Computed values

[PBEsol] Ag4Pd in Ccce: electronic DOS in a window of about ±0.2 eV centered on the Fermi energy = 0.292 states/eV per atom
[revPBE] Cr6BSnSi in P-6: electronic DOS in a window of about ±0.2 eV centered on the Fermi energy = 0.969 states/eV per atom
[r2SCAN] Zr2Ag in #139, +2% uniaxial strain along [100]: electronic DOS in a window of about ±0.2 eV centered on the Fermi energy = 0.507 states/eV per atom, Fermi-surface average of v_F = 4.293 10⁵ m/s
[PBEsol] CoFe in Cmmm, +0.5% uniaxial strain along [001] (remark: doubtful): electronic DOS in a window of about ±0.2 eV centered on the Fermi energy = 0.908 states/eV per atom, Fermi-surface average of v_F = 3.452 10⁵ m/s, max. atomic spin moment m_s = 2.519 μB, energy relative to the unstrained structure = 0.148 meV/atom [lab value: unstrained Fe0.5Co0.5 (alloy): ordered moment = 2.9 μB (for Fe, neutron diffraction)]
[PBE] InAlPBi in #160 (remark: doubtful): electronic DOS in a window of about ±0.2 eV centered on the Fermi energy = 0.027 states/eV per atom
[r2SCAN+rVV10] CuInBi in #107 (remark: doubtful): electronic DOS in a window of about ±0.2 eV centered on the Fermi energy = 0.393 states/eV per atom, Fermi-surface average of v_F = 9.155 10⁵ m/s
[LDA] InPbAsI2 in P-6m2, on the lattice of YPbAsI2 (remark: doubtful): electronic DOS in a window of about ±0.2 eV centered on the Fermi energy = 0.233 states/eV per atom
[rev-vdW-DF2] MnFeP2S6 in C2: electronic DOS in a window of about ±0.2 eV centered on the Fermi energy = 0.718 states/eV per atom, spin polarization near the Fermi level = -3.27 %, max. atomic spin moment m_s = 3.861 μB